Computed values

Formula, Case, Method, Remark, Ionization potential [eV]
BiScSTe2, 2D form, PBEsol, doubtful, 5.80
In2SeS, sheet, LDA, -, 5.75
SnSiSSe3, "2D form, constrained to the SnGeSSe3 lattice", PBEsol, doubtful, 5.99
AgBr, 2D form, HSE06, -, 7.19
Bi2SbAsSe3Te3, "2D form, isotropic in-plane strain of +2%", PBEsol, doubtful, 5.61
GeBi2Te4, sheet, PBE, -, 5.20
HfSnS4, 2D form, optB88-vdW, -, 6.86
Bi4Se3Te3, "sheet, on the lattice of Bi4S3Te3", PBE+D4, -, 5.59
WS2, "2D form, isotropic in-plane strain of -0.8%", PBE, -, 5.68
Al4TeSSe2, sheet, PBE+D4, doubtful, 5.41
Zr3Cl4F2, "2D form, uniaxial strain of +0.75% in the sheet plane, transverse to the shortest primitive vector", HSE06@PBE, -, 4.15
HfO2, "2D form, isotropic in-plane strain of +2.4%", PBE, -, 7.63
ZrPI, "2D form, isotropic in-plane strain of +2%", HSE06@PBE, doubtful, 6.95
Zr3SnS8, 2D form, PBE, -, 6.58
MoW3Se6Te2, "2D form, +2% in-plane uniaxial strain perpendicular to the shortest lattice vector, other dimensions fixed", HSE06@PBE, doubtful, 4.94
SnO, "sheet, -1.5% uniaxial strain along a shortest lattice vector", PBEsol, -, 5.52